r2SCAN, against HSE06's band edges gives the Co interstitial in Ca$_2$AlNbO$_6$ in P2$_1$/c, monoclinic a defect's donor level, below the conduction-band bottom of 1.22 eV, a defect's acceptor level, above the valence-band top of 4.07 eV and a defect's deepest level, from the nearer band edge of 2.11 eV.
r2SCAN meta-GGA gives La5Sn3 in P63/mcm a magnetic moment of 0.36 μB/atom.
HSE06 hybrid DFT predicts that Cd$_4$PS$_2$Cl in I$\bar{4}$, tetragonal has a calculated band gap of 1.94 eV.
HSE06 hybrid DFT predicts that RbAgCuVS4 in Ama2 has a calculated band gap of 2.07 eV.
r2SCAN meta-GGA predicts that ordered In$_{0.5}$Ga$_{1.5}$O$_3$ in P$\bar{1}$, triclinic has a magnetic moment of 0.00 μB/atom.
r2SCAN+rVV10 predicts that the (101) surface of CsIr2B2 in I4/mmm has a surface energy of 0.32 J/m2.
r2SCAN+rVV10 gives Al(PO$_3$NH$_3$)(SO$_4$) in P3, trigonal a density of 2.55 g/cm³, an energy above competing phases of 14 meV/atom and a cohesive energy of 4.80 eV/atom.
r2SCAN meta-GGA gives the (100) surface plane of La$_2$Zr$_4$Al$_3$C$_3$ in C2/m, monoclinic a work function of 3.18 eV.